Computed values

c-Ge (Fd-3m) at a substitutional B doping level of 6.8×10²⁰ cm⁻³ (atomic fraction 1.56%) (periodic impurity array (q = 0), undoped r2SCAN latt. params., site sym. -43m) was studied in r2SCAN (remark: not checked against measurements), where its average bond length around B equals 2.165 Å, its displacement Δr of B relative to the host lattice site equals 0.00 Å and its average first-nearest-neighbor (1NN) distance at the host site prior to substitution equals 2.458 Å. β-phase Ga2O3 (C2/m) at a doping level of 3.2×10²¹ cm⁻³ (B substituting for 8.33% of the Ga atoms) (periodic array of neutral dopants, site beside 4 O, at the undoped r2SCAN lattice, site symmetry m) was studied in r2SCAN (remark: not checked against measurements), where its average bond length around B equals 1.714 Å, its shortest bond length around B equals 1.374 Å, its longest bond length around B equals 2.638 Å, its displacement Δr of B relative to the host lattice site equals 0.55 Å and its average first-nearest-neighbor (1NN) distance at the host site prior to substitution equals 1.847 Å. c-Si (Fd-3m) at a substitutional B doping level of 2.3×10²⁰ cm⁻³ (atomic fraction 0.463%) (periodic impurity array (q = 0), undoped r2SCAN latt. params., site sym. -43m) was studied in r2SCAN (remark: not checked against measurements), where its average bond length around B equals 2.085 Å, its displacement Δr of B relative to the host lattice site equals 0.00 Å and its average first-nearest-neighbor (1NN) distance at the host site prior to substitution equals 2.357 Å. Within r2SCAN, β-phase Ga2O3 (C2/m) at a doping level of 1.6×10²¹ cm⁻³ (B substituting for 4.17% of the Ga atoms) (periodic array of neutral dopants, site beside 4 O, at the undoped r2SCAN lattice, site symmetry m) (remark: not checked against measurements; another form is close in energy, and other methods may prefer it) is found to have an average bond length around B of 1.688 Å, a shortest bond length around B of 1.394 Å, a longest bond length around B of 2.518 Å, a displacement Δr of B relative to the host lattice site of 0.56 Å, an average first-nearest-neighbor (1NN) distance at the host site prior to substitution of 1.847 Å and a direction-averaged linear strain of the lattice at zero stress of -0.300 %. Within r2SCAN, heavily boron-doped 4H-SiC (P6_3mc) with 0.781% carbon-site substitution (3.8×10²⁰ cm⁻³) (periodic array of neutral dopants, site beside 4 Si (quasi-cubic), at the undoped r2SCAN lattice, site symmetry 3m) (remark: not checked against measurements; another form is close in energy, and other methods may prefer it) is found to have an average bond length around B of 1.930 Å, a shortest bond length around B of 1.916 Å, a longest bond length around B of 1.935 Å, a displacement Δr of B relative to the host lattice site of 0.01 Å, a total magnetization per dopant atom of 0.51 μ_B and an average first-nearest-neighbor (1NN) distance at the host site prior to substitution of 1.887 Å. the 4H polytype of SiC (P6₃mc) with boron substituted for 2.78% of its silicon atoms (1.3×10²¹ dopants per cm³) (periodic array of neutral dopants, site beside 4 C (hexagonal), at the undoped r2SCAN lattice, site symmetry 3m) was studied in r2SCAN (remark: not checked against measurements; another form is close in energy, and other methods may prefer it), where its average bond length around B equals 1.773 Å, its shortest bond length around B equals 1.754 Å, its longest bond length around B equals 1.779 Å, its displacement Δr of B relative to the host lattice site equals 0.02 Å, its average first-nearest-neighbor (1NN) distance at the host site prior to substitution equals 1.888 Å and its direction-averaged linear strain of the lattice at zero stress equals -0.279 %. 4H-SiC (P63mc) with B on 2.08% of the Si sites (1.0×10²¹ cm⁻³) (periodic array of neutral dopants, site beside 4 C (hexagonal), at the undoped r2SCAN lattice, site symmetry 3m) was studied in r2SCAN (remark: not checked against measurements; another form is close in energy, and other methods may prefer it), where its average bond length around B equals 1.768 Å, its shortest bond length around B equals 1.765 Å, its longest bond length around B equals 1.777 Å, its displacement Δr of B relative to the host lattice site equals 0.00 Å, its average first-nearest-neighbor (1NN) distance at the host site prior to substitution equals 1.888 Å and its direction-averaged linear strain of the lattice at zero stress equals -0.211 %. Within r2SCAN, 3C-SiC:B (F-43m, [B] = 1.5×10²¹ cm⁻³, 3.12% of C sites) (periodic impurity array (q = 0), undoped r2SCAN latt. params., site sym. -43m) (remark: not checked against measurements) is found to have an average bond length around B of 1.927 Å, a displacement Δr of B relative to the host lattice site of 0.00 Å and an average first-nearest-neighbor (1NN) distance at the host site prior to substitution of 1.887 Å. SiGe (F-43m) with B replacing 3.7% of the Ge atoms (8.7×10²⁰ cm⁻³) (atomically ordered alloy, regular array of charge-neutral dopants, local symmetry -43m, undoped lattice constants from r2SCAN) was studied in r2SCAN (remark: not checked against measurements), where its average bond length around B equals 2.113 Å, its displacement Δr of B relative to the host lattice site equals 0.00 Å and its average first-nearest-neighbor (1NN) distance at the host site prior to substitution equals 2.402 Å.